Simulation summary

crystal & symmetry & case & theory & longest Ti–neighbour distance in the first coordination sphere [angstrom] & mean lateral strain ε$_{lat}$ [%] \\
\hline
Hf2 O8 Ti1 Zr1 & Cm, No. 8 & under uniaxial strain of -1.5% in the [001] direction & DFT-PBEsol & 2.028 & 0.556 \\